ordered Cs0.5Rb0.5Cl (P4/mmm) by hybrid DFT (HSE06) (remark: doubtful: it includes the strain energy of another functional's geometry) → alloy formation enthalpy from the Fm-3m parent compounds CsCl and RbCl 12.27 meV per atom